Computed values

* Nb2ZrSi2C5 (P3m1, #156), B_Si center (site 2 of 2), on 1 of 8 sublattice sites: DFT-r2SCAN energy of substitution 2.61 eV
* CoFeAs (P-62m, #189), Ru_Fe center, on 1 of 9 sublattice sites: DFT-r2SCAN (remark: doubtful) energy of substitution -0.30 eV
* Fe2La2O3S2 (I4/mmm, #139): DFT-PBEsol average volume per atom 15.2 Å^3/atom
* Pt2MoGe3 (010) surface (Pmc2_1, #26), thickness t = 9.3 Å: WC N(E) within ~0.2 eV of EF 0.605 states/eV per atom
* Fe5Co4 (I4/mmm), (110) surface, 11.9 Å film: DFT-r2SCAN work function φ 4.93 eV
* HfBa2Se4 (P2_1/m, #11), Ta_Hf center, on 1 of 4 sublattice sites: DFT-HSE06 calculated largest gap near EF 2.040 eV, calculated occupied-unoccupied gap 0.829 eV, total spin magnetic moment of the cell 1 Bohr magnetons, max. atomic spin moment ms 0.537 Bohr magnetons
* At (Cmce, #64), isolated sheet, 2 layers thick: r2SCAN+D3(BJ) energy of cleavage 0.24 J/m^2
* ZnCu14Ge (Amm2, #38), neutral V_Cu center (site 2 of 7), 48-atom cell, μi = μi(pure element): r2SCAN+D3(BJ)-ATM+SOC (remark: doubtful: it includes the strain energy of another functional's geometry) energy of formation 1.33 eV
* Al5Cu2Co2Ir (010) surface (C2/m, #12), thickness t = 4.0 Å: DFT-r2SCAN average nearest-neighbor distance ⟨dNN⟩ 2.395 Å, slab thickness d between the centres of the outermost atoms 2.287 Å, closest atom–atom distance 2.311 Å
* Si2Ge3C3 (Cm, #8): BEEF-vdW enthalpy of mixing ΔH_mix from the I-42m end members Si5C3 and Ge5C3 46.96 meV atom⁻¹
* Ni2Pt (010) surface (C2/m, #12), thickness t = 5.5 Å: DFT-HSE06 (remark: doubtful: the run may have ended in a false, metastable or unconverged electronic or spin state) total magnetic moment per atom 0.82 μ_B/atom
* La2Sb (001) surface (P4/nmm, #129), thickness t = 9.0 Å: DFT-r2SCAN average nearest-neighbor distance ⟨dNN⟩ 3.341 Å, slab thickness d between the centres of the outermost atoms 6.247 Å, closest atom–atom distance 3.312 Å